Q: What does SOGGA give for a neutral indium-on-rhodium antisite defect in In4Rh (P2/m) (cell size N_atoms = 30)?
A: The mean density of states in a window of roughly ±0.4 eV centred on E_F is 0.485 states/eV per atom.

Task: estimate the HISS result for Au2Ag (Fddd).
Answer: mean density of states in a window of roughly ±0.4 eV centred on E_F 0.238 states/eV per atom